DFT results

[TASK] an N dangling bond (backed by three Al) with added F near the interface of Al2O3 on Al0.25Ga0.75N(0001), 1.3 Å into the Al0.25Ga0.75N from interface 2, the N face, (000-1), of Al0.25Ga0.75N against Al2O3 (remark: one site in one model; shallow levels aren't counted; a lower structure may be missing; the passivant doesn't stay bonded at the defect; the defect moves or rebonds away from this site): thermodynamically stable charge state for EF at the Al0.25Ga0.75N valence band maximum = 0.00 e, stable charge state at the CBM of Al0.25Ga0.75N = -2 e
[TASK] Si₂=N• dangling bond with added F near the polar-face Si3N4/Al0.25Ga0.75N interface, interface 2, Al0.25Ga0.75N (000-1) (N face)/amorphous Si3N4, d = 1.8 Å into the Si3N4 (remark: one site in one model; shallow levels aren't counted; a lower structure may be missing; the passivant doesn't stay bonded at the defect; the defect moves or rebonds away from this site; a nearby site is lower; a lower state of another sort isn't counted; the carrier is trapped on other atoms nearby): thermodynamically stable charge state for EF at the Al0.25Ga0.75N valence band maximum = 1 e, stable charge state at the CBM of Al0.25Ga0.75N = -2 e